{"compound": "W4ReB2P", "space_group": "I4/mcm", "system": "(213) surface", "method": "r2SCAN meta-GGA", "surface formation energy [J m⁻²]": 2.16}
{"compound": "V₃Y₄SiO₁₆", "space_group": "C222", "method": "r²SCAN+U", "formation enthalpy [eV atom⁻¹]": -3.19}
{"compound": "Y₂Ca₂O₅", "space_group": "P6₃mc", "system": "(213̄0) face", "method": "r²SCAN+rVV10", "surface formation energy [J m⁻²]": 1.54}
{"compound": "Be2SnSiAs4", "space_group": "P21", "method": "r2SCAN meta-GGA", "ρ_calc [g/cm3]": 4.69, "crystal binding energy relative to isolated atoms [eV atom⁻¹]": 3.61}